r²SCAN+rVV10 predicts that the band of the symmetric N-C stretch of CH3 bonded to N (mixed with the rock of CH3 bonded to N; Si-N stretch of N bonded to two C and Si; the higher in wavenumber of 2 such; one mode per cell) at the reacting site after the step O-H* + SiMe2(NMe2)2 → O-SiMe(NMe2)2* + CH4 on low-cristobalite SiO2(101) (single-silanol coverage: 4.9 nm⁻²) (simulation cell of 1.6 nm²) (remark: not checked against measurements; the product may have lower forms) has an IR intensity per cell with the field normal to the surface of 53 km/mol.